DFT results

CoSi2(111) (bare, Si-Co-Si termination), surface Si atom (bonded to 3 Co and Si, and to I of the adsorbate; level with the adsorbate-free surface's top heavy atom; one of 2 alike) beside reacted SiH2I2 (split into SiH2 (on Co and Si) and 2 × I (on Co and Si)), coverage 0.91 per nm²
functional: PBEsol ΔSCF on r²SCAN+rVV10 geometries
remark: its lab check passed, but had no case like this; other products may be lower
Si 2p3/2 core-level binding energy (CLBE, Fermi-level reference, aligned to one measured peak): 99.29 eV
ΔEB(Si 2p3/2) relative to the substrate line: -0.29 eV

β-Si3N4 (0001) surface without adsorbates, surface Si atom (bonded to 3 N, and to O of the adsorbate; 0.2 Å below the adsorbate-free surface's top heavy atom) beside reacted EtOH (split into C2H5O (on Si) and H (on N)), coverage 0.67 per nm²
functional: HSE06 ΔSCF on r²SCAN+rVV10 geometries
remark: its lab check passed, but had no case like this; the surface is metastable, as it has a lower form; other products may be lower
Si 2p3/2 XPS peak position on a binding-energy scale zeroed at the adsorbate-free surface's vacuum level and calibrated with one measured line: 107.28 eV
ΔEB(Si 2p3/2) relative to the substrate line: 0.47 eV

unpassivated silicon (100) in the p(2×2) tilted-dimer structure, surface Si atom (bonded to 3 Si, and to Al of the adsorbate; 0.4 Å below the adsorbate-free surface's top heavy atom) beside intact adsorbed AlCl3, coverage 0.85 per nm²
functional: HSE06 ΔSCF on r²SCAN+rVV10 geometries
remark: its lab check passed, but had no case like this
Si 2p3/2 XPS peak position on a binding-energy scale zeroed at the adsorbate-free surface's vacuum level and calibrated with one measured line: 104.23 eV
ΔEB(Si 2p3/2) relative to the substrate line: -0.06 eV

bare RuAl(110), Si atom (in H4NSi3; bonded to H and N, and to 2 Ru and Al of the surface) of reacted trisilylamine (split into H4NSi3 (on Al and Ru) and 5 × H (on Ru)), coverage 1.00 per nm²
functional: r²SCAN ΔSCF on r²SCAN+rVV10 geometries
remark: its lab check passed, but had no case like this; other products may be lower
Si 2p3/2 core-level binding energy (CLBE, Fermi-level reference, aligned to one measured peak): 99.30 eV

pristine NiSi(010) in the Pnma setting with b as the smallest lattice parameter, surface Si atom (bonded to 4 Ni and Si, and to Cr of the adsorbate; 0.2 Å above the adsorbate-free surface's top heavy atom) beside reacted Cr(CO)6 (split into C5CrO5 (on Ni and Si) and CO (on Ni)), coverage 0.89 per nm²
functional: PBEsol ΔSCF on r²SCAN+rVV10 geometries
remark: its lab check passed, but had no case like this; the thin slab distorts; the surface is metastable, as it has a lower form; other products may be lower
Si 2p3/2 core-level binding energy (CLBE, Fermi-level reference, aligned to one measured peak): 99.72 eV
ΔEB(Si 2p3/2) relative to the substrate line: -0.04 eV

clean α-Al2O3(0001) surface, Si atom (in SiH; bonded to H, and to 3 O of the surface) of reacted SiH2I2 (split into SiH (on O), H (on Al) and 2 × I (on Al)), coverage 0.73 per nm²
functional: HSE06 ΔSCF on r²SCAN+rVV10 geometries
remark: its lab check passed, but had no case like this; other products may be lower
Si 2p3/2 XPS peak position on a binding-energy scale zeroed at the adsorbate-free surface's vacuum level and calibrated with one measured line: 106.67 eV

α-cristobalite SiO2(101) with 4.9 Cl per nm², surface Si atom (bonded to 3 O, and to O of the adsorbate; 2.4 Å below the adsorbate-free surface's top heavy atom) beside reacted atomic O (turned into ClO (with Cl from the slab, on Si)), coverage 0.61 per nm²
functional: HSE06 ΔSCF on r²SCAN+rVV10 geometries
remark: its lab check passed, but had no case like this; other products may be lower
Si 2p3/2 XPS peak position on a binding-energy scale zeroed at the adsorbate-free surface's vacuum level and calibrated with one measured line: 109.12 eV
ΔEB(Si 2p3/2) relative to the substrate line: 0.05 eV

TiSi2(001) (Strukturbericht C54, clean surface), surface Si atom (bonded to 4 Ti, and to Ta of the adsorbate; 0.1 Å above the adsorbate-free surface's top heavy atom) beside reacted Ta(NMe2)5 (split into C8H24N4Ta (on Si and Ti) and C2H6N (on Ti)), coverage 0.64 per nm²
functional: PBEsol ΔSCF on r²SCAN+rVV10 geometries
remark: its lab check passed, but had no case like this; the thin slab distorts; the surface is metastable, as it has a lower form; other products may be lower
Si 2p3/2 core-level binding energy (CLBE, Fermi-level reference, aligned to one measured peak): 99.26 eV
ΔEB(Si 2p3/2) relative to the substrate line: 0.10 eV

bare, unpassivated amorphous InGaZnO4, Si atom (bonded to N and 3 C) of intact adsorbed SiMe3(NMe2), coverage 0.86 per nm²
functional: HSE06 ΔSCF on r²SCAN+rVV10 geometries
remark: its lab check passed, but had no case like this; one small patch, and a learned potential made the glass
Si 2p3/2 XPS peak position on a binding-energy scale zeroed at the adsorbate-free surface's vacuum level and calibrated with one measured line: 106.81 eV

Ru(0001), with a quarter layer of O in hcp hollows (2×2), Si atom (bonded to 3 C and Cl) of intact adsorbed SiMe3Cl, coverage 0.99 per nm²
functional: PBEsol ΔSCF on r²SCAN+rVV10 geometries
remark: its lab check passed, but had no case like this; at best metastable, as a reacted form is lower
Si 2p3/2 core-level binding energy (CLBE, Fermi-level reference, aligned to one measured peak): 101.08 eV

Si0.5Ge0.5(100)-(2×1), with one H on each dimer atom, surface Si atom (bonded to H, Si and Ge, and to C of the adsorbate; 0.1 Å below the adsorbate-free surface's top heavy atom) beside intact adsorbed 1,3-dimethylimidazol-2-ylidene, coverage 0.82 per nm²
functional: PBEsol ΔSCF on r²SCAN+rVV10 geometries
remark: one random arrangement of the alloy; at best metastable, as a reacted form is lower; a bond of the surface opens
Si 2p3/2 XPS peak position on a binding-energy scale zeroed at the adsorbate-free surface's vacuum level and calibrated with one measured line: 104.92 eV
ΔEB(Si 2p3/2) relative to the substrate line: 0.84 eV